When N on O's site in monoclinic HfO2 in P21/c (on the O site with 3 Hf neighbours at a mean 2.08 Å, net spin 0 μB at charge +3 and 1 μB at charge +2, in a metastable form at charge +3) is calculated with DFT (r2SCAN) (remark: one charge is never the lowest (negative U); a lower electronic state was found; one charge would lose its carrier to a band; from an extrapolated curve; such barriers missed their lab check, and real ones can be far lower), the classical barrier for electron capture at charge state +3 (configuration-coordinate diagram) is 2.43 eV.